Calculated properties

crystal; space group; system; theory; remark; result
amorphous Ga2O3; -; "O atom (bonded to 3 Ga; 2.23 Å from the defect) at an O vacancy with one H 2.3 Å away (charge -1; as H on metal; the missing O was bonded to 3 Ga; the metals nearest to the vacant site are Ga at 1.0 Å, Ga at 1.7 Å, Ga at 3.0 Å, Ga at 3.5 Å and Ga at 3.6 Å)"; LAK on r2SCAN geometries; "such values missed their lab check; a learned potential made the glass; metals trap two of the electrons; includes a lasting rearrangement of the glass; the sign means little, as η is near 1"; quadrupole coupling C_Q of ¹⁷O -3.60 MHz
gas-phase dissociative electron attachment e⁻ + SiPhCl3 → SiCl3⁻ + Ph; -; -; CCSD(T)//ωB97X-D3(BJ); not checked against measurements; thermochemical threshold energy at 0 K 1.54 eV
CoSi; P2_13; bound P–vacancy pair, with the vacancy on the Co site,, P next to 6 Co and 4 Si, one Si atom moved from its own site to a site of Co; r2SCAN; -; "shortest P-Co distance 2.21 Å; shortest P-Si distance 2.43 Å; distance of P from the nearest ideal Si site (a vacated one) 0.12 Å"
amorphous gallium zinc oxide with an atomic Ga:Zn ratio of 1:1; -; "O atom (bonded to 1 Ga and 3 Zn; 3.06 Å from the defect) at an O vacancy holding one H (charge +1; as H on metal; the missing O was bonded to 1 Ga and 2 Zn; nearest metals Zn at 1.7 Å, Zn at 2.0 Å, Ga at 2.9 Å, Ga at 3.0 Å and Ga at 3.4 Å)"; r2SCAN; "not checked against measurements; a learned potential made the glass; without the cell's charged background, about 0.2 eV higher per unit of positive charge; with the core hole its sign may differ"; "initial-state O 1s binding-energy shift (relative to its element's mean in the defect-free film) 0.07 eV; initial-state O 1s binding-energy shift (relative to the same atom without the defect) -0.01 eV"
fluorinated rutile SnO2(110), with 9.3 F per nm²; -; reaction Sn(dmae)2* + 2 F* → Sn vacancy + SnF2(dmae)2(g) (dmae = 2-dimethylaminoethoxide) at a top Sn atom (originally bonded to 5 O and 1 F), 1.29 nm² cell; rev-vdW-DF2//r2SCAN+rVV10; "not checked against measurements; a ligand is more a radical than an anion; a state may be metastable; its electronic state is in doubt; sensitive to the slab's thickness"; desorption energy of the etch product 2.93 eV
interstitial Mn in OSG (SiCOH) (a quarter of bridging linkages CH2); -; charge +2, mean over cells' lowest sites; r2SCAN; the glass is a bond-switching model; "Bader charge of Mn 1.55 e; net spin moment 5 μB"
Ta(110) (clean surface); -; F atom (bonded to 3 Ta of the surface) of reacted SiF4 (split into F3Si (on Ta) and F (on Ta)), coverage 0.81 per nm²; PBEsol ΔSCF on r2SCAN+rVV10 geometries; "its lab check passed, but had no case like this; other products may be lower"; core-level F 1s binding energy (from the Fermi level, calibrated to one measured line) 685.45 eV
amorphous indium zinc oxide with an atomic In:Zn ratio of 1:5; -; "O atom (bonded to 4 Zn; 3.59 Å from the defect) at an O vacancy holding one H (charge +1; as H on metal; the missing O was bonded to 1 In and 3 Zn; nearest metals Zn at 2.0 Å, Zn at 2.2 Å, In at 2.6 Å, Zn at 2.7 Å and Zn at 3.2 Å)"; LAK on r2SCAN geometries; "such values missed their lab check; a learned potential made the glass; the sign means little, as η is near 1"; quadrupole coupling C_Q of ¹⁷O -1.40 MHz
t-phase Hf0.5Zr0.5O2 (space group P42/nmc) with 12.5 cation% Ti; -; clamped to the polar phase's (111) plane at -2% biaxial strain, in its own lowest orientation, one quasi-random Hf14Zr14Ti4O64 cell; r2SCAN+rVV10; the tetragonal cell is distorted, and is tetragonal only on average; "effective coordination number of Ti 4.8; mean bond length of Ti 1.914 Å; effective coordination number of Hf 6.4; mean bond length of Hf 2.115 Å; effective coordination number of Zr 6.6; mean bond length of Zr 2.138 Å"
amorphous GeSe; -; reaction Ge-Se + H2 → Ge-H + H-Se of one molecule with one Ge-Se bond, at one 2.38 Å bond picked as typical, with the attacked Ge bonded to 2 Se and 2 Ge, and the leaving Se to 2 Ge at an angle of 105° to the bond; PBE0-D3(BJ) on r2SCAN+rVV10 geometries; "the same calculation in r2SCAN+rVV10 missed its lab check on reaction energies; a learned potential made the glass"; reaction energy (from the free gas and the empty glass, negative if favourable) 1.21 eV
NH3* dissociation to NH2* + H* on F/Mo(321) with 10.8 F atoms/nm²; -; 1.11 nm² cell; harmonic transition-state theory on r2SCAN+rVV10//rev-vdW-DF2; the same calculation in rev-vdW-DF2 missed its lab check on clean surfaces' barriers; "log10 of the forward rate constant in s⁻¹ (200 °C) 3.1; log10 of the forward rate constant in s⁻¹ (300 °C) 4.7; log10 of the forward rate constant in s⁻¹ (400 °C) 5.8; log10 of the backward rate constant in s⁻¹ (300 °C, per site at unit coverages) 1.8"
bare W(110); -; "Ru atom (in C8H10O2Ru; bonded to 6 C, and to 2 W of the surface) of the adsorbed product of the step Ru(dmbd)(CO)3 → Ru(dmbd)(CO)2* + CO* (dmbd = 2,3-dimethylbutadiene), coverage 0.88 per nm²"; RPBE ΔSCF on r2SCAN+rVV10 geometries; "not checked against measurements; the product may have lower forms; less sure for a transition metal in a compound"; core-level Ru 3d5/2 binding-energy shift (relative to Ru bonded to 7 C in gaseous Ru(dmbd)(CO)3, after adding the adsorbate-free surface's work function) -2.24 eV
HfF4(-111); -; reaction Hf* + 4 F* + 4 Hhfac(g) → Hf vacancy + Hf(hfac)4(g) + 4 HF(g) at a top Hf atom (originally bonded to 6 F), 1.78 nm² cell; rev-vdW-DF2//r2SCAN+rVV10; r2SCAN+rVV10 missed its lab check on which materials etch; overall reaction energy per atom removed 2.05 eV
amorphous gallium zinc oxide with an atomic Ga:Zn ratio of 2:1; -; "Ga atom (bonded to 5 O; 2.60 Å from the defect) at interstitial H (charge +1; as a hydroxyl; nearest metals Ga at 2.3 Å, Ga at 2.4 Å, Ga at 2.6 Å, Zn at 2.6 Å and Zn at 3.0 Å)"; LAK on r2SCAN geometries; "such values missed their lab check; a learned potential made the glass"; quadrupole coupling C_Q of ⁷¹Ga -24.0 MHz
HfZrO4; Pc; Sr on Hf's site next to interstitial H, polar orthorhombic phase, Hf and Zr in alternate (001) planes, charge -3, atom: Sr with 7 O at 2.34 to 2.51 Å and 1 H at 2.40 Å, part of the defect; HSE06 ΔSCF on r2SCAN geometries; such values missed their lab check, which had only other elements; core-level Sr 3d binding-energy shift (relative to Sr on Hf's site at charge -2) 0.11 eV
CH3 adsorbed on Ru/Si-terminated CsCl-type RuSi(110) precovered with 16.5 Ru per nm²; -; 0.97 nm² cell; rev-vdW-DF2; the program warned about an electronic state; "shortest bond from adsorbate C to surface Ru 2.10 Å; shortest bond from adsorbate H to surface Ru 1.90 Å; longest C-H bond length within the adsorbate 1.17 Å"
interstitial H near the interface of HfO2/SiO2 on Si(001); -; 1.3 Å into the amorphous SiO2 from interface 1, the upper (001) face of Si against SiO2, bonded to 1 Si at charge +1, bonded to 1 Si at charge -1; HISS; "one site in one model; its rebonding leaves an atom further out short of a bond; not converged with the cell's size; the same calculation in HSE06 missed its lab check"; effective correlation energy U (charge 0) -0.09 eV
bare Si(111)-(2×2) with adatoms and rest atoms; -; etch step CF4(g) → CF3 (on 1 Si) + F (on 1 Si), with the surface's Si-Si parted (CF4 breaking its C-F bond), 1.54 nm² cell; transition-state theory on RPBE//r2SCAN+rVV10; "not checked against measurements; a spin crossing wasn't calculated"; "log10 of the rate of crossing the barrier in s⁻¹ (from the gas at 1 Torr, per free site, 25 °C) -25.9; log10 of the rate of crossing the barrier in s⁻¹ (from the gas at 1 Torr, per free site, 250 °C) -13.4; log10 of the rate of crossing the barrier in s⁻¹ (from the gas at 1 Torr, per free site, 600 °C) -6.5"
monoclinic HfO2; P21/c; F on O's site next to Si on Hf's site, charge 0, spin 1/2, on the O site with 3 Hf at a mean 2.08 Å, about C1 symmetry, nucleus: Si with 3 O at 1.68 to 1.72 Å, part of the defect and with the most spin; r2SCAN on HSE06 geometries; -; net spin on the atom (in its Voronoi cell) 0.597 electrons
RuAl; Pm-3m; randomly placed Mg atoms on Ru sites, 2.8 per 100 lattice sites, or 6% of the Ru sites; PBEsol; -; density of states at the Fermi level 0.74 states/(eV atom)
the reaction SiHCl3* → SiCl3* + H* on Si-terminated Mo3Si(110) precovered with 3.7 N(CH3)2 per nm²; -; 1.35 nm² cell; RPBE//rev-vdW-DF2; "the layer rearranges into a higher form than its reference, and a lower one may exist; the search may have missed a lower arrangement of the layer; it binds differently on the clean surface; the clean surface's value is doubtful"; energy of the transition state less that on the clean surface, both relative to the gas 1.21 eV
O-vacancy defect near the interface of an amorphous Hf0.5Zr0.5O2 film on amorphous SiO2; -; 1.2 Å into the amorphous Hf0.5Zr0.5O2 from interface 1, total charge 0, reaction: the O vacancy + H2 → 2 H on its cations; r2SCAN; "one path at one site in one model; the H2 is bound to the site; the start differs between HSE06 and r2SCAN; not checked against measurements"; "forward barrier 0.10 eV; reaction energy (final less initial state) -1.80 eV"
amorphous Al2O3 with 7.2 OH groups/nm²; -; "C atom (in a molecule with no bond to the surface; bonded to H, 2 C and Ru; one of 10 alike) of intact adsorbed RuCp2, coverage 0.90 per nm²"; r2SCAN on r2SCAN+rVV10 geometries; "one small patch, and a learned potential made the glass; the surface is metastable, as it has a lower form"; "Bader charge of C (ground state) -0.13 e; Bader charge of C (with the core hole, counting its charge) -1.23 e; adsorbate's gain of Bader electrons with the core hole (which overstates the charge transfer) 0.06; range of the initial-state C 1s shifts over the like atoms (highest less lowest) 0.17 eV"
amorphous indium gallium oxide with an atomic In:Ga ratio of 1:1; -; "O atom (neighbours Ga at 1.92 Å (which has 6 O), In at 2.03 Å (4 O), In at 2.20 Å (6 O); 3.03 Å from the defect) at an O vacancy (charge 0; the missing O was bonded to 1 In and 2 Ga; nearest metals In at 1.3 Å, Ga at 1.6 Å, In at 3.5 Å, Ga at 3.5 Å and Ga at 3.5 Å), 1 eV broadening, energy scale calibrated to ZnO's measured peak"; LAK with a full core hole on r2SCAN geometries; "not checked against measurements; a learned potential made the glass; includes a lasting rearrangement of the glass"; "peak cross-section of the O K-edge absorption (1st of 3 peaks) 0.39 Mb; peak cross-section of the O K-edge absorption (2nd of 3 peaks) 0.87 Mb; peak cross-section of the O K-edge absorption (3rd of 3 peaks) 0.74 Mb"